DFT results

single K atom on free-standing ML 1T-SnS2 with a top-bottom S vacancy pair at the shortest possible separation by rev-vdW-DF2 on r²SCAN+rVV10 geometries (remark: not checked against measurements; the highest hop lies on one face, not in the crossing) → E_b for penetration through the sheet, from the landing site 1.32 eV